Computed values

atomic S adsorbed on bare anatase TiO2(101), 0.86/nm² coverage
functional: r²SCAN+rVV10
shortest bond from adsorbate S to surface Ti: 2.33 Å
shortest bond from adsorbate S to surface O: 1.66 Å

B-Ta2O5 in C2/c, Ca on Ta's site
functional: DD-RSH-CAM
emission width at 300 K (electron capture at charge -2): 0.88 eV

bare Cu(111), RuO4 adsorbed, 0.88 nm² cell
functional: RPBE//r²SCAN+rVV10
remark: not checked against measurements
molecular adsorption energy (negative if bound): -0.97 eV

the gas-phase dissociative ionization e⁻ + GeH2Me → GeHMe⁺ + H + 2 e⁻
functional: B2GP-PLYP-D3(BJ)//ωB97X-D3(BJ)
remark: not checked against measurements
thermochemical threshold energy at 0 K: 10.65 eV

reaction MoHCp2* → MoH(Cp)* + (Cp)* on Si-terminated Mo3Si(110)
functional: harmonic transition-state theory on r²SCAN+rVV10//rev-vdW-DF2
remark: the same calculation in rev-vdW-DF2 missed its lab check on barriers
log10 of the forward rate constant in s⁻¹ (200 °C): 11.2
log10 of the forward rate constant in s⁻¹ (300 °C): 11.4
log10 of the forward rate constant in s⁻¹ (400 °C): 11.6
log10 of the backward rate constant in s⁻¹ (300 °C, per site at unit coverages): 0.2

H-atom loss on electron ionization of gaseous Si2HCl5 (products: Si(SiCl3)Cl2⁺ + H + 2 e⁻), parent molecule: pentachlorodisilane
functional: PBE0-D3(BJ)//ωB97X-D3(BJ)
remark: not checked against measurements
thermochemical threshold energy at 0 K: 11.14 eV

diamond cubic Si, C_i-Ge_Si associate, Cs-symmetric defect, net charge -1
functional: DFT-r2SCAN
mean distance from C to 3 Si neighbours (for the defect's C, 64-site cell, one k-point): 1.782 Å
net spin moment: 1 μB

amorphous 2:1:3 indium-gallium-zinc oxide, In atom (bonded to 6 O; 3.24 Å from the defect) at interstitial H (charge -1; as H on metal; nearest metals In at 1.8 Å, In at 2.5 Å, In at 2.9 Å, In at 3.2 Å and Zn at 3.3 Å)
functional: LAK on r²SCAN geometries
remark: such values missed their lab check, which had only other elements; a learned potential made the glass; usually not the lowest form at this charge
quadrupole coupling C_Q of ¹¹⁵In: 133 MHz

reduced-density amorphous InGaZnO4 (ρ = 4.75 g cm⁻³), In atom (bonded to 6 O; 3.78 Å from the defect) at an O vacancy holding one H (charge +1; as H on metal; the missing O was bonded to 3 In; nearest metals In at 2.0 Å, In at 2.2 Å, In at 2.3 Å, Ga at 3.2 Å and Zn at 3.6 Å)
functional: HSE06 on r²SCAN geometries
remark: such values missed their lab check, which had only other elements; a learned potential made the glass
quadrupole coupling C_Q of ¹¹⁵In: -255 MHz

NH2/NH-terminated amorphous Si3N4 (4.3 NH2/nm², 4.3 NH/nm²), reaction N-H* + HfCp(NMe2)3 → N-Hf(C5H5)(NMe2)2* + HNMe2 (HfCp(NMe2)3 = (cyclopentadienyl)tris(dimethylamido)hafnium) at a full inhibitor layer of methanesulfonic acid (bound by MeSO3H + NH2* → CH3SO3* + NH3; 3.4 per nm²), less one molecule per cell,, in-plane cell area 1.16 nm², pressure of the gas 10 Pa
functional: transition-state theory on rev-vdW-DF2//r²SCAN+rVV10
remark: not checked against measurements; its edge-sharing tetrahedra may be unusually reactive; no saddle was found; one patch of a glass that a learned potential made; the products lie above the transition state; the slab has a lower form; with estimated vibrations
log10 of the reaction probability per collision (250 °C): -21.6

an isolated pair of neutral In and Au atoms, lowest electronic state found, head-on collision, by centre-of-mass energy
functional: scalar-relativistic Hartree-Fock
remark: not checked against measurements
distance of closest approach (at 1000 eV): 0.760 Å
distance of closest approach (at 3000 eV): 0.559 Å

amorphous oxide of In and Zn in the atomic ratio 2:1, In atom (bonded to 6 O; to 5 O without the defect; 3.90 Å from the defect) at an O vacancy (charge +2; the missing O was bonded to 4 In; nearest metals In at 2.0 Å, In at 2.1 Å, In at 2.3 Å, In at 2.6 Å and In at 3.4 Å)
functional: DFT-r2SCAN
remark: such values missed their lab check, which had only other elements; a learned potential made the glass
quadrupole coupling C_Q of ¹¹⁵In: 336 MHz
field-gradient asymmetry η: 0.46

the gas-phase reaction CuCl(CNMe) → CuCl + CNMe, CNMe: methyl isocyanide
functional: PBE0-D3(BJ)
Cu-C distance to the leaving ligand in the reactant: 1.803 Å
total Wiberg-Mayer bond order to the leaving ligand: 0.59
relaxed force constant of the bond that breaks: 244 N/m
Bader charge on the leaving ligand in the reactant: 0.07 e
electronic dissociation energy to unrelaxed fragments: 228 kJ/mol

cleavage of the Si–O bond by aqueous HF2⁻ in the Si(OSiH3)2(OH)-OH cluster model of SiO2, 3 added explicit waters, c(etchant) = 1 mol/L, along the associative path
functional: LC-ωPBE-D3(BJ)/SMD//B3LYP-D4
remark: this method missed its lab check; in ωB97M-V/SMD it lies below a neighboring minimum, so is no barrier from that side
Gibbs energy of the third transition state relative to the separated reactants (Si-O breaks, 25 °C): 37.4 kJ/mol

substitutional fluorine impurity (F_O) in an amorphous oxide of In and Ga in the atomic ratio 1:2, fluoride-type F with bonds of 1.93 Å to Ga and of 2.26 and 2.31 Å to In, defect in the +1 state
functional: DFT-r2SCAN
remark: a learned potential made the glass
highest harmonic wavenumber of the defect's atoms, with the host held: 436 cm-1
Bader charge of that F: -0.80 e

MgO in Fm-3m, Pt_i center
functional: DD-RSH-CAM
remark: a lower state may be missing; spin-orbit coupling matters here, and is left out; less sure for a partly filled d or f shell; a charge may not be stable; the host's gap may be too wide; this method missed its lab check
transition level above valence band (+2/+1): 3.97 eV
transition level below conduction band (+2/+1): 4.56 eV
transition level above valence band (+1/0): 4.08 eV
transition level below conduction band (+1/0): 4.44 eV

oxygen interstitial close to the amorphous Al2O3/amorphous InGa3Zn2O8 interface, 1.2 Å into the amorphous Al2O3 from interface 2, bonded to 1 Ga + 1 O + 1 Zn at charge +2, bonded to 2 Al + 1 Zn at charge -2
functional: DFT-HSE06
remark: one site in one model; a metastable level; includes a wider rearrangement of the stack; not converged with the cell's size; this method missed its lab check; includes rebonding
vertical level above valence band of amorphous InGa3Zn2O8 (charge -1 to -2): 3.69 eV
relaxation energy after the vertical transition (charge -1 to -2): 1.88 eV
vertical level above valence band of amorphous InGa3Zn2O8 (charge -2 to -1): 0.35 eV
relaxation energy after the vertical transition (charge -2 to -1): 1.45 eV
mass-weighted displacement ΔQ between the charge states (-1/-2): 11.9 amu^½ Å

gaseous BHMeCl⁻, doublet, anion of: chloro(methyl)borane
functional: ωB97X-D3(BJ)
remark: the ion is at best metastable
B-H distance (center to ligand): 1.211 Å
B-C distance: 1.602 Å
B-Cl distance: 1.902 Å
C-B-Cl angle: 112 degrees
C-B-H angle: 120 degrees
Cl-B-H angle: 111 degrees

a single Mo adatom on Co(0001) with Ni in a quarter of its top layer
functional: RPBE
remark: functionals disagree on its spin; the added element's arrangement is assumed
distance to the nearest Co atom (at its lowest site): 2.23 Å
height above the clean surface's outermost atom (at its lowest site): 1.58 Å
Bader charge (at its lowest site): 0.37 e
magnitude of its Hirshfeld spin moment (at its lowest site): 1.06 μB

Al in Fm-3m, Mo_Al + N_i defect complex, supercell size: 108 sites
functional: RPBE on rescaled r²SCAN geometries
remark: not checked against measurements; takes r2SCAN's k-mesh correction, which is too large for this functional; the interaction reaches far, so further shells and periodic images may matter; may not be converged with the k-mesh
binding energy (of the most stable configuration found, positive if they attract): 0.153 eV

the Zr adatom on Al/Zr-terminated L12 Zr3Al(100), top atoms shifted to the lowest form found in the cut's own cell
functional: DFT-PBEsol
remark: not checked against measurements; its lowest form is Zr on Al's site plus Al adatom
effective formation energy (against the bulk, stoichiometric crystal at 300 °C): 1.36 eV

α-SnO in P4/nmm, H_i-Y_Sn associate, charge 0, C4v symmetry, local vibrational mode: the highest of 2, mainly a stretch of Y-H
functional: DFT-r2SCAN
harmonic wavenumber: 1367 cm-1
harmonic wavenumber (D in place of the defect's H): 973 cm-1

the aqueous cleavage of the Si-O bond of Si(OSi(OH)3)(OH)2-OSi(OH)3 (a cluster model of SiO2) by HF2⁻, 3 further explicit waters, etchant at 1 mol/L, associative path
functional: ωB97M-V/SMD//B3LYP-D4
remark: this method missed its lab check
gas-phase electronic part of the Gibbs energy barrier at 25 °C: -18.5 kJ/mol
continuum solvation part of the Gibbs energy barrier at 25 °C: 49.8 kJ/mol
zero-point part of the Gibbs energy barrier at 25 °C: 3.9 kJ/mol
thermal enthalpy part of the Gibbs energy barrier at 25 °C: -5.4 kJ/mol
entropic (-TΔS) part of the Gibbs energy barrier at 25 °C: 12.7 kJ/mol

C in Fd-3m, As_C center, charge 0, spin 1/2, about C3v symmetry, nucleus: C with 4 C at 1.54 to 1.56 Å, 2.93 Å from the atom with the most spin, mean of 3 alike
functional: r²SCAN on HSE06 geometries
remark: the cell is far too small for this state; in a test radical the isotropic part was over 25% off the all-electron value
isotropic ¹³C hyperfine coupling a: 24.2 MHz
axial ¹³C hyperfine coupling b (A∥ = a + 2b): 0.15 MHz

adsorbate-free Si0.5Ge0.5(001)-(2×1) with its in-plane lattice constrained to that of Si (−2.0%), reaction SiH4(g) → SiH3* + H* (dissociative adsorption) at the two atoms of one dimer (bare Si and bare Si), A = 2.36 nm² per surface cell
functional: RPBE//r²SCAN+rVV10
remark: not checked against measurements; one random arrangement of the alloy
adsorption energy before reaction (negative if bound): 0.15 eV
reaction energy (from the separated reactants to the product): -1.56 eV

Si46N32C26H28 model of a-SiCN:H at 21 at% H, one CH4 molecule, passing through a ring of 7 Si, 5 C and 2 N at one cell's bottleneck, centered 1.33 Å from the nearest atom of the glass before gas insertion, closest approach H to H 1.50 Å
functional: r²SCAN+rVV10
remark: not checked against measurements; the glass is a bond-switching model; bonds of the glass change; for the intact gas, which may also react with the glass
barrier to permeation (highest point of the easiest path through the glass, relative to the free gas): 5.00 eV
barrier to diffusion (highest point of the easiest path through the glass, relative to the lowest site): 5.39 eV
zero-point correction to the barrier to permeation: 0.18 eV

polar orthorhombic (Pca2_1) Hf0.5Zr0.5O2, Mo on 12.5% of cation sites, compensating cation vacancies on 6.25% of cation sites, σ = 0, Zr14Hf12Mo4O64 SQS (one configuration), monodomain, direction 1 = longest axis, direction 3 = +P defined from the fluorite structure
functional: DFT (LDA)
remark: not checked against measurements
elastic constant C44: 69 GPa
elastic constant C55: 65 GPa
elastic constant C66: 103 GPa

amorphous oxide of In and Zn in the atomic ratio 1:3, O atom (bonded to 1 In and 3 Zn at 1.99 to 2.22 Å), melt-quench model no. 3, without defects
functional: DFT-r2SCAN
remark: such values missed their lab check; a learned potential made the glass
quadrupole coupling C_Q of ¹⁷O: -1.65 MHz
field-gradient asymmetry η: 0.10

As in place of one Co atom 1.9 Å below the Co/Si-terminated CoSi2(110) surface
functional: BEEF-vdW on rescaled rev-vdW-DF2 geometries
remark: the same calculation in rev-vdW-DF2 missed its lab check on pure metals; metastable, as a structure with a displaced host atom lies lower
substitution energy (As taken from gaseous AsH3 minus 3/2 H2, Co returned to ferromagnetic solid Co): 1.57 eV
segregation energy (from the like site 3.8 Å deep, negative if this site is favored): -0.15 eV

restructured a-Al2O3 with F after substituting 2 F for each of 5.4 O atoms per nm², reaction O(surface) + F2(g) → 2 F(surface) + 1/2 O2(g), surface area of 1.11 nm² per cell
functional: r²SCAN+rVV10
remark: not checked against measurements; a rebuilt layer, which a real surface needn't reach; one patch of a glass that a learned potential made
mean reaction energy (from zero up to this coverage): -4.73 eV

decomposition of adsorbed Al(CH3)I to adsorbed AlI and adsorbed CH3 on the Mo(111) surface
functional: rev-vdW-DF2
remark: this method puts whole depositions too far uphill
reaction energy (each species adsorbed separately): -0.08 eV

silicon substituting for aluminum at the 180-degree domain wall on (10-10) in wurtzite AlN, zigzag inversion domain boundary (IDB*), charge state q = +1, one defect per 93 Å² of wall, planar wall motion
functional: r²SCAN+rVV10
remark: not checked against measurements
barrier for the same area of wall without the defect: 3.109 eV